compound & symmetry & case & method & remark & activation energy of diffusion at a fixed vacancy concentration [eV] \\
\hline
hexagonal palladium silicide Pd$_{2}$Si & No. 189 & Hf diffusing by the vacancy mechanism, substitutional on the Pd site, paired with V_Pd & optB86b-vdW on r2SCAN geometries & the same calculation in r2SCAN missed its lab check; the whole cell distorts, so it may depend on the cell's size & 1.30 \\
NbB2 & P6/mmm & Fe migration by the vacancy mechanism, on Nb's site, paired with a vacancy of Nb & optB86b-vdW on r2SCAN geometries & the same calculation in r2SCAN missed its lab check; an upper bound & 4.56 \\
VN & P-6m2 & Cr migration by the vacancy mechanism, on V's site, paired with a vacancy of V & optB86b-vdW on r2SCAN geometries & the same calculation in r2SCAN missed its lab check & 2.74 \\
hexagonal tungsten carbide WC & No. 187 & Sn diffusing by the vacancy mechanism, substitutional on the C site, paired with V_C & optB86b-vdW on r2SCAN geometries & the same calculation in r2SCAN missed its lab check; an upper bound & 3.31 \\
cubic intermetallic RhAl & No. 221 & Sc diffusing by the vacancy mechanism, substitutional on the Al site, paired with V_Al & optB86b-vdW on r2SCAN geometries & the same calculation in r2SCAN missed its lab check & 2.14 \\
tetragonal molybdenum silicide MoSi$_{2}$ & No. 139 & Cr diffusing by the vacancy mechanism, substitutional on the Mo site, paired with V_Mo & PBEsol on r2SCAN geometries & the same calculation in r2SCAN missed its lab check; may not be converged with the cell's size; an upper bound & 6.20 \\
Ta2C & P-3m1 & Sn migration by the vacancy mechanism, on Ta's site, paired with a vacancy of Ta & RPBE on r2SCAN geometries & the same calculation in r2SCAN missed its lab check & 2.95 \\
trigonal niobium nitride Nb$_{2}$N & No. 162 & Au diffusing by the vacancy mechanism, substitutional on the Nb site, paired with V_Nb & PBEsol on r2SCAN geometries & the same calculation in r2SCAN missed its lab check & 2.93 \\
cubic nickel silicide Ni$_{3}$Si & No. 221 & Ru diffusing by the vacancy mechanism, substitutional on the Ni site, paired with V_Ni & RPBE on r2SCAN geometries & the same calculation in r2SCAN missed its lab check; an upper bound & 0.93 \\
NbSi2 & P6222 & Ru migration by the vacancy mechanism, on Nb's site, paired with a vacancy of Nb & RPBE on r2SCAN geometries & the same calculation in r2SCAN missed its lab check; an upper bound & 4.54 \\
hexagonal niobium nitride NbN & No. 187 & Bi diffusing by the vacancy mechanism, substitutional on the N site, paired with V_N & PBEsol on r2SCAN geometries & the same calculation in r2SCAN missed its lab check; an upper bound & 3.24 \\
tetragonal Ti$_{2}$CN & No. 141 & vanadium diffusing by the vacancy mechanism, ordered compound, not a random alloy, X_Ti–V_Ti pair (X = migrating atom) & r²SCAN & this method missed its lab check & 4.09 \\